InSnI₃ [R3̄, no. 148], (112̄0)-oriented surface, 8.0 Å thick by HSE06 => surface energy 0.1 J/m2
PuB₁₂ [Fm3̄m, no. 225], (001)-oriented surface, 7.4 Å thick by PBEsol+SOC => surface energy 4.1 J/m2